## Cu3ZnGa2 (P4/mmm, No. 123), on the lattice of Ir3ZnGa2
r2SCAN results
remark: without LO-TO splitting
maximum zone-center phonon frequency (no LO-TO splitting): 171 cm^-1

## MgCd2S3 (P-3m1, No. 164)
r2SCAN results
remark: without LO-TO splitting
maximum zone-center phonon frequency (no LO-TO splitting): 323 cm^-1